Computed values

[HSE06 on r2SCAN geometries] amorphous In-Ga-Zn oxide (In:Ga:Zn = 3:2:1), O atom (bonded to 4 In; 3.95 Å from the defect) at interstitial H (charge -1; as H on metal; nearest metals In at 1.9 Å, In at 1.9 Å, Zn at 2.3 Å, In at 2.7 Å and Ga at 3.3 Å) (remark: such values missed their lab check; a learned potential made the glass; usually not the lowest form at this charge): quadrupole coupling C_Q of ¹⁷O = 1.32 MHz
[LAK on r2SCAN geometries] amorphous In-Zn-O with In:Zn = 5:1, O atom (bonded to 4 In; 3.39 Å from the defect) at an O vacancy (charge +2; the missing O was bonded to 3 In and 1 Zn; nearest metals Zn at 2.1 Å, In at 2.4 Å, In at 2.5 Å, In at 2.6 Å and In at 3.1 Å) (remark: such values missed their lab check; a learned potential made the glass): quadrupole coupling C_Q of ¹⁷O = 3.00 MHz
[HSE06 on r2SCAN geometries] amorphous Ga-Zn-O with Ga:Zn = 2:1, O atom (bonded to 3 Ga; to 2 Ga and 1 Zn without the defect; 1.49 Å from the defect) at an O vacancy (charge +2; the missing O was bonded to 3 Ga; nearest metals Ga at 1.7 Å, Ga at 1.9 Å, Ga at 2.5 Å, Ga at 3.3 Å and Zn at 3.3 Å) (remark: such values missed their lab check; a learned potential made the glass; includes a lasting rearrangement of the glass): quadrupole coupling C_Q of ¹⁷O = 6.51 MHz
[r2SCAN with semicore states] amorphous In-Ga oxide (In:Ga = 1:1), O atom (bonded to 3 Ga at 1.82 to 1.97 Å), defect-free, quenched sample 5 (remark: such values missed their lab check; a learned potential made the glass): quadrupole coupling C_Q of ¹⁷O = 4.69 MHz
[DFT-r2SCAN] amorphous In-Ga-O with In:Ga = 1:2, O atom (bonded to 1 In and 2 Ga; 3.72 Å from the defect) at interstitial H (charge +1; as a hydroxyl; nearest metals Ga at 2.3 Å, In at 2.6 Å, In at 2.6 Å, Ga at 2.7 Å and Ga at 2.7 Å) (remark: such values missed their lab check; a learned potential made the glass): quadrupole coupling C_Q of ¹⁷O = 4.51 MHz, field-gradient asymmetry η = 0.59
[HSE06 on r2SCAN geometries] amorphous In-Zn-O with In:Zn = 1:5, O atom (bonded to 1 In and 3 Zn; 3.62 Å from the defect) at interstitial H (charge -1; as a hydroxyl; nearest metals Zn at 2.4 Å, Zn at 2.6 Å, Zn at 2.7 Å, Zn at 2.9 Å and Zn at 3.0 Å) (remark: such values missed their lab check; a learned potential made the glass; it may ionize in a larger cell; metals trap two of the electrons, and in HSE06 such forms are almost never as stable as charge +1): quadrupole coupling C_Q of ¹⁷O = 3.41 MHz
[LAK on r2SCAN geometries] amorphous In-Ga-O with In:Ga = 1:5, O atom (bonded to 3 Ga; 2.81 Å from the defect) at interstitial H (charge -1; as a hydroxyl; nearest metals Ga at 2.2 Å, Ga at 2.4 Å, In at 2.7 Å, In at 3.0 Å and Ga at 3.2 Å) (remark: such values missed their lab check; a learned potential made the glass; metals trap two of the electrons, and in HSE06 such forms are almost never as stable as charge +1; includes a lasting rearrangement of the glass): quadrupole coupling C_Q of ¹⁷O = 6.82 MHz
[DFT-r2SCAN] amorphous In-Zn-O with In:Zn = 2:1, O atom (bonded to 2 In and 2 Zn; 3.53 Å from the defect) at an O vacancy holding one H (charge +1; as H on metal; the missing O was bonded to 4 In; nearest metals In at 2.1 Å, In at 2.2 Å, In at 2.4 Å, In at 2.8 Å and Zn at 3.7 Å) (remark: such values missed their lab check; a learned potential made the glass; the structure isn't a minimum in HSE06): quadrupole coupling C_Q of ¹⁷O = -2.09 MHz, field-gradient asymmetry η = 0.58
[r2SCAN with semicore states] amorphous In-Ga-Zn oxide (In:Ga:Zn = 1:3:6), O atom (bonded to 1 Ga and 2 Zn at 1.80 to 1.95 Å), defect-free, quenched sample 8 (remark: such values missed their lab check; a learned potential made the glass; the sign means little, as η is near 1): quadrupole coupling C_Q of ¹⁷O = -3.13 MHz
[HSE06 on r2SCAN geometries] amorphous 1:1:4 indium-gallium-zinc oxide, O atom (bonded to 1 In, 1 Ga and 1 Zn; 2.89 Å from the defect) at an O vacancy (charge 0; the missing O was bonded to 1 In and 3 Zn; nearest metals Zn at 1.5 Å, Zn at 1.6 Å, Zn at 1.6 Å, In at 2.4 Å and Zn at 3.6 Å) (remark: such values missed their lab check; a learned potential made the glass): quadrupole coupling C_Q of ¹⁷O = 4.77 MHz
[r2SCAN with semicore states] amorphous 2:1:2 indium-gallium-zinc oxide, O atom (bonded to 3 In at 2.06 to 2.16 Å), quenched sample no. 7, free of defects (remark: such values missed their lab check; a learned potential made the glass): quadrupole coupling C_Q of ¹⁷O = 4.01 MHz
[LAK on r2SCAN geometries] amorphous Ga-Zn-O with Ga:Zn = 1:5, O atom (bonded to 1 Ga and 3 Zn; 2.68 Å from the defect) at interstitial H (charge -1; as a hydroxyl; nearest metals Ga at 2.4 Å, Zn at 2.6 Å, Zn at 2.7 Å, Zn at 2.8 Å and Zn at 2.8 Å) (remark: such values missed their lab check; a learned potential made the glass; metals trap two of the electrons, and in HSE06 such forms are almost never as stable as charge +1; includes a lasting rearrangement of the glass): quadrupole coupling C_Q of ¹⁷O = 1.47 MHz
[HSE06 on r2SCAN geometries] amorphous Ga2O3, O atom (of a hydroxyl; neighbours Ga at 1.86 Å (which has 4 O), Ga at 1.95 Å (5 O); H at 1.009 Å; 1.01 Å from the defect) at an O vacancy holding two H (charge +2; as one H on metal and a hydroxyl; the missing O was bonded to 3 Ga; nearest metals Ga at 1.7 Å, Ga at 2.1 Å, Ga at 2.9 Å, Ga at 3.3 Å and Ga at 3.4 Å) (remark: such values missed their lab check; a learned potential made the glass): quadrupole coupling C_Q of ¹⁷O = 5.44 MHz, field-gradient asymmetry η = 0.55
[DFT-r2SCAN] amorphous In-Ga-Zn oxide (In:Ga:Zn = 1:1:2), O atom (bonded to 2 Ga and 1 Zn; 2.83 Å from the defect) at interstitial H (charge -1; as H on metal; nearest metals Zn at 1.6 Å, Zn at 1.9 Å, Ga at 2.5 Å, Zn at 2.6 Å and Ga at 3.0 Å) (remark: such values missed their lab check; a learned potential made the glass; usually not the lowest form at this charge): quadrupole coupling C_Q of ¹⁷O = 4.17 MHz, field-gradient asymmetry η = 0.49
[LAK on r2SCAN geometries] amorphous Ga-Zn-O with Ga:Zn = 1:2, O atom (bonded to 1 Ga and 3 Zn at 1.85 to 2.15 Å), quenched sample no. 3, free of defects (remark: such values missed their lab check; a learned potential made the glass): quadrupole coupling C_Q of ¹⁷O = -2.34 MHz
[HSE06 on r2SCAN geometries] amorphous In-Zn-O with In:Zn = 1:3, O atom (bonded to 1 In and 3 Zn; 3.44 Å from the defect) at an O vacancy holding one H (charge +1; as H on metal; the missing O was bonded to 4 Zn; nearest metals Zn at 1.9 Å, Zn at 2.0 Å, Zn at 2.0 Å, Zn at 3.0 Å and Zn at 3.5 Å) (remark: such values missed their lab check; a learned potential made the glass): quadrupole coupling C_Q of ¹⁷O = 1.66 MHz
[r2SCAN with semicore states] amorphous 2:1:3 indium-gallium-zinc oxide, O atom (bonded to 1 In, 1 Ga and 2 Zn at 1.84 to 2.25 Å), quenched sample no. 6, free of defects (remark: such values missed their lab check; a learned potential made the glass; the sign means little, as η is near 1): quadrupole coupling C_Q of ¹⁷O = 2.08 MHz
[HSE06 on r2SCAN geometries] amorphous form of In₂O₃, O atom (bonded to 3 In; 3.08 Å from the defect) at an O vacancy with one H 3.3 Å away (charge -1; as H on metal; the missing O was bonded to 3 In; the metals nearest to the vacant site are In at 1.4 Å, In at 1.9 Å, In at 2.3 Å, In at 3.1 Å and In at 3.8 Å) (remark: such values missed their lab check; a learned potential made the glass; metals trap two of the electrons, and in HSE06 such forms are almost never as stable as charge +1): quadrupole coupling C_Q of ¹⁷O = 4.06 MHz
[HSE06 on r2SCAN geometries] amorphous 3:1:1 indium-gallium-zinc oxide, O atom (bonded to 2 In and 1 Ga; 3.73 Å from the defect) at an O vacancy with one H 2.8 Å away (charge -1; as H on metal; the missing O was bonded to 3 In and 1 Ga; the metals nearest to the vacant site are Ga at 1.4 Å, In at 2.0 Å, In at 2.5 Å, In at 3.6 Å and Ga at 3.9 Å) (remark: such values missed their lab check; a learned potential made the glass; metals trap two of the electrons, and in HSE06 such forms are almost never as stable as charge +1): quadrupole coupling C_Q of ¹⁷O = 5.59 MHz
[LAK on r2SCAN geometries] amorphous In-Ga-O with In:Ga = 3:1, O atom (neighbours In at 2.03 Å (which has 4 O), In at 2.10 Å (6 O), In at 2.20 Å (5 O); 2.63 Å from the defect) at an O vacancy holding two H (charge 0; as two H on metals; the missing O was bonded to 3 In and 1 Ga; nearest metals Ga at 2.1 Å, In at 2.2 Å, In at 2.2 Å, In at 2.3 Å and In at 3.6 Å) (remark: such values missed their lab check; a learned potential made the glass): quadrupole coupling C_Q of ¹⁷O = 5.13 MHz, field-gradient asymmetry η = 0.59
[DFT-r2SCAN] amorphous Ga-Zn-O with Ga:Zn = 1:1, O atom (bonded to 4 Zn; 3.91 Å from the defect) at interstitial H (charge -1; as H on metal; nearest metals Ga at 1.5 Å, Zn at 2.8 Å, Zn at 2.9 Å, Ga at 3.1 Å and Ga at 3.2 Å) (remark: such values missed their lab check; a learned potential made the glass; usually not the lowest form at this charge): quadrupole coupling C_Q of ¹⁷O = 2.28 MHz, field-gradient asymmetry η = 0.56
[LAK on r2SCAN geometries] amorphous 10:1:1 indium-gallium-zinc oxide, O atom (bonded to 4 In; 3.80 Å from the defect) at two interstitial H from a split H2 (charge 0; as one H on metal and a hydroxyl; the metals nearest to either H are In at 1.9 Å, In at 2.0 Å, In at 2.5 Å, In at 2.6 Å and In at 2.7 Å) (remark: such values missed their lab check; a learned potential made the glass): quadrupole coupling C_Q of ¹⁷O = -1.87 MHz
[LAK on r2SCAN geometries] amorphous Ga-Zn-O with Ga:Zn = 5:1, O atom (bonded to 3 Ga; 3.35 Å from the defect) at interstitial H (charge +1; as a hydroxyl; nearest metals Ga at 2.4 Å, Ga at 2.5 Å, Ga at 2.9 Å, Ga at 3.1 Å and Zn at 3.3 Å) (remark: such values missed their lab check; a learned potential made the glass; the sign means little, as η is near 1): quadrupole coupling C_Q of ¹⁷O = 3.97 MHz
[DFT-r2SCAN] amorphous In-Ga-Zn oxide (In:Ga:Zn = 3:1:2), O atom (bonded to 2 In and 1 Ga; to 3 In without the defect; 2.73 Å from the defect) at an O vacancy with one H 4.4 Å away (charge -1; as H on metal; the missing O was bonded to 3 In; the metals nearest to the vacant site are In at 1.5 Å, In at 2.2 Å, Ga at 2.5 Å, In at 2.7 Å and In at 3.5 Å) (remark: such values missed their lab check; a learned potential made the glass; it may ionize in a larger cell; metals trap two of the electrons, and in HSE06 such forms are almost never as stable as charge +1; includes a lasting rearrangement of the glass): quadrupole coupling C_Q of ¹⁷O = 4.27 MHz, field-gradient asymmetry η = 0.69